First-principles data

compound  case  method  remark  photoluminescence linewidth at 0 K for recombination of a valence-band hole with the defect in charge state -1 [eV]
monoclinic hafnium oxide  Auᵢ, spin-polarized, total moment 1 μB at charge state 0 and 0 μB at charge state -1  HISS  one charge is never the lowest (negative U); one vibration describes it poorly; the host also self-traps holes; such values missed their lab check  0.41